Computed values

r²SCAN gives Sc on Si's site in Ti3SiC2 [P63/mmc] (remark: not checked against measurements) a solution energy of Sc relative to bulk Sc and bulk Si of 1.42 eV.
PBEsol on r2SCAN geometries predicts that a Fe-for-Si substitution in Si2 W1 [I4/mmm] (remark: not checked against measurements; may not be converged with the cell's size) has a solution energy of Fe relative to bulk Fe and bulk Si of 1.97 eV.
RPBE on r2SCAN geometries gives an interstitial Nb atom in Al1 C1 V2 [P63/mmc] (remark: not checked against measurements; it pushes an atom of V off its site) a solution energy of Nb relative to bulk Nb of 3.99 eV.
r²SCAN gives an interstitial Mn atom in Si2 Zr1 [Cmcm] (remark: not checked against measurements) a solution energy of Mn relative to bulk Mn of -0.26 eV.
RPBE on r2SCAN geometries predicts that a Ge-for-Si substitution in Nb1 Si2 [P6222] (rich limits from the elemental reference phases or the onset of spontaneous vacancy formation, neglecting secondary compound phases) (remark: not checked against measurements) has a Ge impurity formation energy in the Nb-rich limit, referenced to bulk Ge of -0.35 eV and a Ge impurity formation energy in the Si-rich limit, referenced to bulk Ge of 0.44 eV.
optB86b-vdW on r2SCAN geometries gives a Sn-for-vanadium substitution in N1 V1 [P-6m2] (rich limits from the elemental reference phases or the onset of spontaneous vacancy formation, neglecting secondary compound phases) (remark: not checked against measurements) a Sn impurity formation energy in the V-rich limit, referenced to bulk Sn of 6.75 eV and a Sn impurity formation energy in the N-rich limit, referenced to bulk Sn of 4.01 eV.
PBEsol on r2SCAN geometries predicts that an Hf atom inserted into amorphous TaB2 (starting positions at the largest voids, after relaxation, mean over sites) (remark: not checked against measurements; a learned potential made the glass; the glass settled further at some sites) has a solution energy referenced to bulk Hf of -0.66 eV.
PBEsol on r2SCAN geometries gives a Mg-for-Al substitution in Al2 Pt1 [Fm-3m] (remark: not checked against measurements) a solution energy of Mg relative to bulk Mg and bulk Al of 0.54 eV.
optB86b-vdW on r2SCAN geometries gives Mg on Ti's site in TiSi2 [Cmcm] (rich limits set by the pure elements or spontaneous vacancies, ignoring other compounds) (remark: not checked against measurements) a Mg impurity formation energy in the Ti-rich limit, referenced to bulk Mg of 2.84 eV and a Mg impurity formation energy in the Si-rich limit, referenced to bulk Mg of 1.15 eV.
RPBE on r2SCAN geometries predicts that a Nb-for-Ru substitution in Al1 Ru1 [Pm-3m] (remark: not checked against measurements) has a solution energy of Nb relative to bulk Nb and bulk Ru of 0.62 eV.
PBEsol on rescaled r2SCAN geometries predicts that interstitial P in NiSi [Pnma] (most stable site, P taken from PH3 with release of H2) (remark: not checked against measurements; the lowest interstitial has a host atom off its site, which may take a high barrier to reach; in the undisturbed crystal it would dissolve less, bind to vacancies much more strongly and perhaps move faster) has a heat of solution without zero-point correction of 2.53 eV and an E_sol incl. r2SCAN ZPE of 2.36 eV.
PBEsol on r2SCAN geometries predicts that Re on Al's site in Ru2Al3 [I4/mmm] (the lowest of the inequivalent sites, rich limits set by the pure elements or spontaneous vacancies, ignoring other compounds) (remark: not checked against measurements) has a Re impurity formation energy in the Ru-rich limit, referenced to bulk Re of 0.61 eV and a Re impurity formation energy in the Al-rich limit, referenced to bulk Re of 1.73 eV.